Task: estimate the HSE06+D3 result for InSeI [C2/m, no. 12] (remark: without LO-TO splitting).
Answer: top zone-centre optical mode 229 cm^-1

Task: estimate the MACE-MPA-0+D3(BJ) (machine-learned potential) result for Al2S3 [C2/m] (-2% biaxial strain in the (001) plane) (remark: without LO-TO splitting).
Answer: top zone-centre optical mode 546 cm^-1

Task: estimate the PBEsol result for CdSiP2 [I-42d, no. 122] (remark: without LO-TO splitting).
Answer: top zone-centre optical mode 476 cm^-1

Q: What does HSE06 give for Hf4Cr [I4/m, no. 87] (remark: without LO-TO splitting)?
A: The top zone-centre optical mode is 244 cm^-1.

Task: estimate the r2SCAN result for Cd2ZnTe3 [P3m1, no. 156] (remark: without LO-TO splitting).
Answer: top zone-centre optical mode 178 cm^-1

Q: What does PBEsol give for BaPb3Se4 [Cmmm, no. 65] (remark: without LO-TO splitting)?
A: The top zone-centre optical mode is 151 cm^-1.

Task: estimate the PBEsol result for MgGe3S2Se2 [R-3m, no. 166] (remark: without LO-TO splitting).
Answer: top zone-centre optical mode 267 cm^-1

Task: estimate the PBEsol result for Na2ClBr [R-3m, no. 166] (remark: without LO-TO splitting).
Answer: top zone-centre optical mode 207 cm^-1

Q: What does LDA give for InSbSSe2 [P3m1, no. 156] (+4.5% shear strain between [11-20] and [1-100]) (remark: without LO-TO splitting)?
A: The top zone-centre optical mode is 228 cm^-1.

Task: estimate the PBEsol result for MgCdGe2As4 [I-4, no. 82] (at 3 GPa) (remark: without LO-TO splitting).
Answer: top zone-centre optical mode 313 cm^-1

Task: estimate the PBEsol result for BeOsGe [I4mm, no. 107] (remark: without LO-TO splitting).
Answer: top zone-centre optical mode 483 cm^-1

Q: What does r2SCAN give for In4P3Sb [P-43m, no. 215] (remark: without LO-TO splitting)?
A: The top zone-centre optical mode is 300 cm^-1.